Calculated properties

Task: estimate the PBEsol ΔSCF on r2SCAN+rVV10 geometries result for a C atom (bonded to 2 H and 2 C; the lower in binding energy of 2 such) of intact adsorbed BuSH on dehydrated a-SiO₂ surface carrying free OH groups (1.4 per nm²) alongside strained, exposed Si atoms (coverage 0.69 per nm²) (remark: its lab check passed, but had no case like this; one small patch, and a learned potential made the glass; the surface is metastable, as it has a lower form).
Answer: BE(C 1s) relative to E_vac of the surface prior to adsorption (single-line experimental calibration) 290.73 eV

Task: estimate the RPBE ΔSCF on r2SCAN+rVV10 geometries result for a C atom (in C6H17N3Si; bonded to 3 H and N; C-N 1.47 Å; one of 4 alike) of reacted SiH(NMe2)3 (split into C6H18N3Si (on W) and H (on W)) on clean (110) surface of tungsten (coverage 0.88 per nm²) (remark: its lab check passed, but had no case like this; other products may be lower).
Answer: C 1s binding energy (referenced to the Fermi level, calibrated to one measured line) 285.60 eV

Q: What does r2SCAN ΔSCF on r2SCAN+rVV10 geometries give for a C atom (bonded to 3 H and C; 0.5 Å above the adsorbate-free surface's top heavy atom; one of 3 alike) of intact adsorbed Si(OEt)4 on pristine surface of amorphous InGaZnO₄ (coverage 0.86 per nm²) (remark: its lab check passed, but had no case like this; one small patch, and a learned potential made the glass; at best metastable, as a reacted form is lower)?
A: The BE(C 1s) relative to E_vac of the surface prior to adsorption (single-line experimental calibration) is 290.20 eV.

Q: What does PBEsol ΔSCF on r2SCAN+rVV10 geometries give for a C atom (in C5H7O2; bonded to H and 2 C) of reacted acetylacetone (enol) (split into C5H7O2 (on Al) and H (on O)) on clean (0001)-oriented α-Al₂O₃ surface (coverage 0.73 per nm²) (remark: other products may be lower)?
A: The BE(C 1s) relative to E_vac of the surface prior to adsorption (single-line experimental calibration) is 289.89 eV.

Task: estimate the RPBE ΔSCF on r2SCAN+rVV10 geometries result for a C atom (bonded to 2 H and 2 C; one of 2 alike) of intact adsorbed butanal on Mo(110) with one threefold-site O atom per two top-layer Mo atoms (2×1 periodicity) (coverage 0.89 per nm²) (remark: its lab check passed, but had no case like this).
Answer: C 1s binding energy (referenced to the Fermi level, calibrated to one measured line) 284.45 eV

Task: estimate the RPBE ΔSCF on r2SCAN+rVV10 geometries result for a C atom (in C8H10O2Ru; bonded to 2 H, C and Ru; one of 2 alike) of the adsorbed product of the step Ru(dmbd)(CO)3 → Ru(dmbd)(CO)2* + CO* (dmbd = 2,3-dimethylbutadiene) on Ru(0001), with a quarter layer of O in hcp hollows (2×2) (coverage 0.99 per nm²) (remark: its lab check passed, but had no case like this; the product may have lower forms).
Answer: C 1s binding energy (referenced to the Fermi level, calibrated to one measured line) 283.53 eV

Task: estimate the r2SCAN ΔSCF on r2SCAN+rVV10 geometries result for a C atom (in C3H9Si; bonded to 3 H and Si; one of 3 alike) of reacted SiMe3Cl (split into C3H9Si (on O) and Cl (on Hf)) on OH-terminated m-HfO₂(001) (7.6 bridging OH nm⁻²) (coverage 0.95 per nm²) (remark: its lab check passed, but had no case like this; other products may be lower).
Answer: BE(C 1s) relative to E_vac of the surface prior to adsorption (single-line experimental calibration) 288.86 eV

Task: estimate the PBEsol ΔSCF on r2SCAN+rVV10 geometries result for a C atom (in C4H4S; bonded to H and 2 C, and to Co of the surface; C-C 1.41 to 1.45 Å, C-surface Co 2.06 Å) of reacted thiophene (rearranged) on bare Co(0001) (coverage 1.19 per nm²) (remark: its lab check passed, but had no case like this; other products may be lower).
Answer: C 1s binding energy (referenced to the Fermi level, calibrated to one measured line) 284.21 eV

Q: What does RPBE ΔSCF on r2SCAN+rVV10 geometries give for a C atom (in C9H15Pt; bonded to H, 2 C and Pt; one of 3 alike) of the adsorbed product of the step Pt(MeCp)Me3 → C9H15Pt* + H* (Pt(MeCp)Me3 dissociates at a C-H bond of the ring's methyl) on Ir(111)-(2×2) with 0.25 ML of O in fcc sites (coverage 0.98 per nm²) (remark: its lab check passed, but had no case like this; the product may have lower forms)?
A: The C 1s binding energy (referenced to the Fermi level, calibrated to one measured line) is 284.56 eV.